Computed values

According to r2SCAN, an O atom (neighbours Zn at 1.87 Å (which has 4 O), Zn at 2.01 Å (4 O), Zn at 2.07 Å (6 O), In at 2.14 Å (6 O); 2.59 Å from the defect) at interstitial H (charge 0; as H on metal; nearest metals Zn at 1.9 Å, In at 2.7 Å, Ga at 2.9 Å, Ga at 3.2 Å and In at 3.2 Å) in glassy InGaZnO4 (remark: a learned potential made the glass; the structure isn't a minimum in HSE06; this form is never the stable one in HSE06) has an A_iso(¹⁷O) of -16.1 MHz, a smallest-magnitude principal component of the oxygen-17 hyperfine interaction of -7.4 MHz, a ¹⁷O hyperfine principal value (intermediate in magnitude) of -7.5 MHz and a ¹⁷O hyperfine principal value (largest in magnitude) of -33.6 MHz.